First-principles data

AlF adlayer/Al-terminated D0₂₃-ZrAl₃(110), simulation cell of 1.47 nm² in the surface plane / RPBE//rev-vdW-DF2 (remark: not checked against measurements) / coverage-averaged adsorption energy at 0.7/nm², per adsorbate, negative when stable: -1.47 eV / coverage-averaged adsorption energy at 10.2/nm², per adsorbate, negative when stable: -1.59 eV / coverage-averaged adsorption energy at 12.2/nm², per adsorbate, negative when stable: -1.47 eV / coverage-averaged adsorption energy at 12.9/nm², per adsorbate, negative when stable: -1.44 eV / coverage-averaged adsorption energy at 13.6/nm², per adsorbate, negative when stable: -1.40 eV
an adlayer of CH2CHCHCH2 on Ir(100), 1.19 nm² cell / optB88-vdW//rev-vdW-DF2 (remark: a forced packing, past saturation) / coverage-averaged adsorption energy at 4.2/nm², per adsorbate, negative when stable: -1.87 eV